- Fr5HI4 in I4: r2SCAN+rVV10 electric field gradient Vzz at H -0.011 ×10²¹ V/m², electric field gradient asymmetry η at the hydrogen nucleus 0.00, H NQCC (absolute value) 0.0008 MHz, frequency of the uppermost H NQR line 0.0006 MHz, electric field gradient Vzz at I -1.95 ×10²¹ V/m², electric field gradient asymmetry η at the iodine nucleus 0.78